{"formula": "NbPt2", "sg": "Immm", "xc": "optB88-vdW", "mean density of states in a window of roughly ±0.4 eV centred on EF [states/eV per atom]": 0.570}
{"formula": "Hf6CNO", "sg": "P312", "xc": "PBEsol", "mean density of states in a window of roughly ±0.4 eV centred on EF [states/eV per atom]": 0.680, "Voigt–Reuss–Hill shear modulus [GPa]": 102.0, "Hill Young's modulus EH [GPa]": 258.0, "highest Gamma-point phonon wavenumber of the calculated cell [cm^-1]": 614.7, "alloy formation enthalpy from the P-31m parent compounds Hf6N2O and Hf6C2O [meV atom⁻¹]": -2.066, "Poisson's ratio (Voigt–Reuss–Hill average)": 0.265}
{"formula": "BaAgO2", "sg": "P4/mmm", "xc": "r2SCAN", "mean density of states in a window of roughly ±0.4 eV centred on EF [states/eV per atom]": 0.171}
{"formula": "ZrScInAl", "sg": "I4/mmm", "xc": "WC", "mean density of states in a window of roughly ±0.4 eV centred on EF [states/eV per atom]": 0.814}